formula; system; functional; remark; energy barrier from the initial state to the transition state [eV]; reverse energy barrier [eV]; reaction energy [eV]
vacant oxygen site near the boundary between the Al2O3 overlayer and arsenic-terminated In0.5Ga0.5As(001); 2.8 Å into the amorphous Al2O3 from interface 1, the upper As-terminated (001) face of In0.5Ga0.5As against Al2O3, total charge 0, reaction: the O vacancy + H2 → 2 H on its cations; r2SCAN+rVV10; "one path at one site in one model; not checked against measurements"; 0.95; 1.72; -0.76